DFT results

C8H24FeN2Se10Sn4 [I-4, no. 82] by r2SCAN+rVV10 => magnetisation 0.063 T
Ru3MnZr4 [P4/mmm, no. 123] by r²SCAN => magnetisation 0.17 T, spin polarisation at Fermi level 1 %